compound & space group & method & shear modulus (Hill average) [GPa] & Young's modulus (Hill average) [GPa] & elastic constant C11 [GPa] & elastic constant C12 [GPa] & elastic constant C13 [GPa] & elastic constant C33 [GPa] \\
\hline
trigonal TiWN & P3m1, trigonal & PET-OMat-S (machine-learned potential) & 111.3 & 288.7 & 408.5 & 120.6 & 168.8 & 406.1 \\